Simulation summary

Formula & Space group & Method & Volume [Å³ per atom] \\
\hline
orthorhombic MgBa$_{2}$As$_{2}$ & Ibam, #72 & GGA-PBEsol & 31.3 \\